Formula & Space group & Theory & Result \\
\hline
Y2AuTe & Cmcm & r2SCAN+rVV10 & states at the Fermi level per eV per atom of its element (Y 4d) 0.67; states at the Fermi level per eV per atom of its element (Au 5d) 0.057; states at the Fermi level per eV per atom of its element (Te 5s) 0.007; states at the Fermi level per eV per atom of its element (Te 5p) 0.073 \\
intermetallic La2FeAl & Cm & DFT-r2SCAN & states at the Fermi level per eV per atom of its element (La 5d) 0.52; states at the Fermi level per eV per atom of its element (La 4f) 0.048; states at the Fermi level per eV per atom of its element (Fe 3d) 0.28; states at the Fermi level per eV per atom of its element (Al 3p) 0.20 \\
intermetallic Sc4AuZnGa2 & R-3m & DFT-r2SCAN & states at the Fermi level per eV per atom of its element (Sc 3d) 0.90; states at the Fermi level per eV per atom of its element (Au 5d) 0.15; states at the Fermi level per eV per atom of its element (Zn 3d) 0.010; states at the Fermi level per eV per atom of its element (Ga 4s) 0.030; states at the Fermi level per eV per atom of its element (Ga 4p) 0.12 \\
intermetallic Pd4PtAg & Fddd & DFT-r2SCAN & states at the Fermi level per eV per atom of its element (Pd 4d) 1.02; states at the Fermi level per eV per atom of its element (Pt 5d) 1.23; states at the Fermi level per eV per atom of its element (Ag 4d) 0.15 \\
calcium cobalt carbide (Ca2CoC) & I-42d & DFT-r2SCAN & states at the Fermi level per eV per atom of its element (Ca 3d) 0.099; states at the Fermi level per eV per atom of its element (Co 3d) 0.12; states at the Fermi level per eV per atom of its element (C 2p) 0.031 \\
intermetallic Zr6MoIn5 & P2/m & DFT-r2SCAN & states at the Fermi level per eV per atom of its element (Zr 4d) 1.04; states at the Fermi level per eV per atom of its element (Mo 4d) 0.58; states at the Fermi level per eV per atom of its element (In 5s) 0.020; states at the Fermi level per eV per atom of its element (In 5p) 0.22 \\
intermetallic Ni2PtCu3 & R-3m & DFT-r2SCAN & states at the Fermi level per eV per atom of its element (Ni 3d) 1.16; states at the Fermi level per eV per atom of its element (Pt 5d) 0.40; states at the Fermi level per eV per atom of its element (Cu 3d) 0.19 \\
intermetallic Nb2RhPt9 & P4/mmm & DFT-r2SCAN & states at the Fermi level per eV per atom of its element (Nb 4d) 0.52; states at the Fermi level per eV per atom of its element (Rh 4d) 1.72; states at the Fermi level per eV per atom of its element (Pt 5d) 0.46 \\
intermetallic YAgGa3 & I4mm & DFT-r2SCAN & states at the Fermi level per eV per atom of its element (Y 4d) 0.30; states at the Fermi level per eV per atom of its element (Ag 4d) 0.027; states at the Fermi level per eV per atom of its element (Ga 4s) 0.017; states at the Fermi level per eV per atom of its element (Ga 4p) 0.11 \\
La4Ge5Si2 & P2/m & DFT-r2SCAN & states at the Fermi level per eV per atom of its element (La 5d) 0.38; states at the Fermi level per eV per atom of its element (La 4f) 0.12; states at the Fermi level per eV per atom of its element (Ge 4s) 0.058; states at the Fermi level per eV per atom of its element (Ge 4p) 0.29; states at the Fermi level per eV per atom of its element (Si 3p) 0.18 \\
iron hafnium telluride (FeHf5Te3) & Pnma & DFT-r2SCAN & states at the Fermi level per eV per atom of its element (Fe 3d) 0.52; states at the Fermi level per eV per atom of its element (Hf 5d) 0.70; states at the Fermi level per eV per atom of its element (Te 5s) 0.007; states at the Fermi level per eV per atom of its element (Te 5p) 0.098 \\
intermetallic MnCoPdAl & F-43m & DFT-r2SCAN & states at the Fermi level per eV per atom of its element (Mn 3d) 0.22; states at the Fermi level per eV per atom of its element (Co 3d) 0.18; states at the Fermi level per eV per atom of its element (Pd 4d) 0.088; states at the Fermi level per eV per atom of its element (Al 3p) 0.22 \\
intermetallic TiRh2Cd & P4/mmm & DFT-r2SCAN & states at the Fermi level per eV per atom of its element (Ti 3d) 0.22; states at the Fermi level per eV per atom of its element (Rh 4d) 0.18; states at the Fermi level per eV per atom of its element (Cd 4d) 0.002 \\
intermetallic Sr6PdBi2 & P-62m & r2SCAN+rVV10 & states at the Fermi level per eV per atom of its element (Sr 4d) 0.37; states at the Fermi level per eV per atom of its element (Pd 4d) 0.061; states at the Fermi level per eV per atom of its element (Bi 6s) 0.007; states at the Fermi level per eV per atom of its element (Bi 6p) 0.12 \\
Sc2Ru3Al2 & C2/m & DFT-r2SCAN & states at the Fermi level per eV per atom of its element (Sc 3d) 0.19; states at the Fermi level per eV per atom of its element (Ru 4d) 0.24; states at the Fermi level per eV per atom of its element (Al 3p) 0.14 \\
ordered Mg0.8Zn0.2Rh & P4/mmm & DFT-r2SCAN & states at the Fermi level per eV per atom of its element (Rh 4d) 0.65; states at the Fermi level per eV per atom of its element (Zn 3d) 0.023 \\
intermetallic Mg2CrPt9 & P4/mmm & DFT-r2SCAN & states at the Fermi level per eV per atom of its element (Cr 3d) 1.35; states at the Fermi level per eV per atom of its element (Pt 5d) 0.92 \\
Ba12MgIn7 & R-3 & DFT-r2SCAN & states at the Fermi level per eV per atom of its element (Ba 5d) 0.38; states at the Fermi level per eV per atom of its element (In 5s) 0.014; states at the Fermi level per eV per atom of its element (In 5p) 0.30 \\
intermetallic Ag3ZnGa3 & P6_3/m & DFT-r2SCAN & states at the Fermi level per eV per atom of its element (Ag 4d) 0.052; states at the Fermi level per eV per atom of its element (Zn 3d) 0.006; states at the Fermi level per eV per atom of its element (Ga 4s) 0.12; states at the Fermi level per eV per atom of its element (Ga 4p) 0.28 \\
ordered Ba2.5Ca0.5Au2 & C2/m & DFT-r2SCAN & states at the Fermi level per eV per atom of its element (Ba 5d) 0.77; states at the Fermi level per eV per atom of its element (Ca 3d) 0.30; states at the Fermi level per eV per atom of its element (Au 5d) 0.023 \\
intermetallic Mg3In2Sn3 & C2 & DFT-r2SCAN & states at the Fermi level per eV per atom of its element (In 5s) 0.13; states at the Fermi level per eV per atom of its element (In 5p) 0.37; states at the Fermi level per eV per atom of its element (Sn 5s) 0.069; states at the Fermi level per eV per atom of its element (Sn 5p) 0.46 \\
Ba12RhPd5 & C2/m & r2SCAN+rVV10 & states at the Fermi level per eV per atom of its element (Ba 5d) 0.34; states at the Fermi level per eV per atom of its element (Rh 4d) 0.065; states at the Fermi level per eV per atom of its element (Pd 4d) 0.021 \\
magnesium rhodium germanide (Mg2Rh2Ge3) & C2/m & DFT-r2SCAN & states at the Fermi level per eV per atom of its element (Rh 4d) 0.32; states at the Fermi level per eV per atom of its element (Ge 4s) 0.043; states at the Fermi level per eV per atom of its element (Ge 4p) 0.29 \\
calcium palladium silver arsenide (Ca2Pd3AgAs4) & P-4m2 & DFT-r2SCAN & states at the Fermi level per eV per atom of its element (Ca 3d) 0.13; states at the Fermi level per eV per atom of its element (Pd 4d) 0.24; states at the Fermi level per eV per atom of its element (Ag 4d) 0.080; states at the Fermi level per eV per atom of its element (As 4s) 0.032; states at the Fermi level per eV per atom of its element (As 4p) 0.32 \\
lithium lanthanum thorium sulfide (LiLa2ThS5) & Cmc2_1 & DFT-r2SCAN & states at the Fermi level per eV per atom of its element (La 5d) 0.35; states at the Fermi level per eV per atom of its element (La 4f) 0.11; states at the Fermi level per eV per atom of its element (Th 6d) 0.32; states at the Fermi level per eV per atom of its element (Th 5f) 0.22; states at the Fermi level per eV per atom of its element (S 3p) 0.024 \\
intermetallic Sc2FeAl3 & R-3m & DFT-r2SCAN & states at the Fermi level per eV per atom of its element (Sc 3d) 1.12; states at the Fermi level per eV per atom of its element (Fe 3d) 1.02; states at the Fermi level per eV per atom of its element (Al 3p) 0.25 \\
intermetallic La3Pd3Pt & Imm2 & DFT-r2SCAN & states at the Fermi level per eV per atom of its element (La 5d) 0.82; states at the Fermi level per eV per atom of its element (La 4f) 0.072; states at the Fermi level per eV per atom of its element (Pd 4d) 0.13; states at the Fermi level per eV per atom of its element (Pt 5d) 0.18 \\
strontium copper aluminum silicide (SrCu2AlSi) & Imm2 & DFT-r2SCAN & states at the Fermi level per eV per atom of its element (Sr 4d) 0.50; states at the Fermi level per eV per atom of its element (Cu 3d) 0.088; states at the Fermi level per eV per atom of its element (Al 3p) 0.31; states at the Fermi level per eV per atom of its element (Si 3p) 0.36 \\
intermetallic La11Mg9Ni4 & Cmmm & DFT-r2SCAN & states at the Fermi level per eV per atom of its element (La 5d) 1.24; states at the Fermi level per eV per atom of its element (La 4f) 0.11; states at the Fermi level per eV per atom of its element (Ni 3d) 0.29 \\
intermetallic YSc3Pd2 & Pmc2_1 & DFT-r2SCAN & states at the Fermi level per eV per atom of its element (Y 4d) 1.20; states at the Fermi level per eV per atom of its element (Sc 3d) 1.15; states at the Fermi level per eV per atom of its element (Pd 4d) 0.12 \\
tantalum antimonide (Ta5Sb4) & I4/m & DFT-r2SCAN & states at the Fermi level per eV per atom of its element (Ta 5d) 0.57; states at the Fermi level per eV per atom of its element (Sb 5s) 0.015; states at the Fermi level per eV per atom of its element (Sb 5p) 0.10 \\
Ca2LaSiN & P4/mmm & DFT-r2SCAN & states at the Fermi level per eV per atom of its element (Ca 3d) 0.010; states at the Fermi level per eV per atom of its element (La 5d) 0.031; states at the Fermi level per eV per atom of its element (La 4f) 0.007; states at the Fermi level per eV per atom of its element (Si 3p) 0.054; states at the Fermi level per eV per atom of its element (N 2p) 0.001 \\